DFT results

Task: estimate the r2SCAN+rVV10 result for Pnma ScAlO3(100) on F-43m CdS(110).
Answer: separation work 0.661 J/m², smallest cross-interface atomic separation 2.18 Å and interface dipole (ID) -0.620 eV

Task: estimate the r2SCAN+rVV10 result for YF$_3$ (010) [Pnma]/Ba$_2$TiO$_4$ (10$\bar{1}$) [P2$_1$/c].
Answer: separation work 1.08 J/m², smallest cross-interface atomic separation 2.14 Å and interface dipole (ID) 1.63 eV